Compound; Space group; Method; Remark; Result
Tl5GaCl6; C2/m; r²SCAN+rVV10; -; "3p orbital population per Cl atom (occupied states) 5.4; occupied Cl 3p band center relative to the valence band maximum -2.56 eV"
Ca11InP9; Iba2; r²SCAN; -; "energy above hull (E_hull) 0.0 meV per atom; cohesive energy E_c 3.95 eV per atom; crystal density 2.84 g/cc"
NbMoB2; Pmc21; r²SCAN; metallic, and in good metals electrons carry most of the heat; "electronic thermal conductivity LσT at 300 K (Wiedemann–Franz) 29 W/(m·K); B/G ratio 1.58; longitudinal sound velocity v_L 8.25 km s⁻¹; shear wave velocity 4.84 km s⁻¹; mean acoustic wave velocity 5.36 km s⁻¹; Debye temperature 721 K; minimal lattice thermal conductivity (k_min) 2.0 W/(m·K)"
Ag9BS6; P1; r²SCAN; -; "hole effective mass at 20° from [101] 1.1 m0; hole effective mass at 20° from [111] 1.9 m0; hole effective mass at 7° from [11−1] 2.7 m0"
NaTl2NpCl6; C2/m; r²SCAN+U; -; "minimum Np–Cl interatomic distance 2.74 angstrom; minimum Na–Cl interatomic distance 2.76 angstrom; minimum Tl–Cl interatomic distance 3.23 angstrom"
ScCuZn2; Cmcm; r²SCAN; -; "Drude plasma frequency 4.62 eV; root-mean-square Fermi velocity 5.08 ×10⁵ m/s; ρλ 12.5 ×10⁻¹⁶ Ω m²; minimum plasma frequency 3.95 eV; ħω_p (max) 5.33 eV; electrical resistivity times electron mean free path (ρ·λ) for transport along the best axis 9.89 ×10⁻¹⁶ Ω m²"
BaLaCuO2(BO3); P4bm; r²SCAN; -; net spin moment 0.00 μB/atom
Ca2CoSn8; P4/mmm; r²SCAN; -; "mean atoms-in-molecules (AIM) charge on Ca 1.33 e; mean atoms-in-molecules (AIM) charge on Co -0.33 e; mean atoms-in-molecules (AIM) charge on Sn -0.29 e"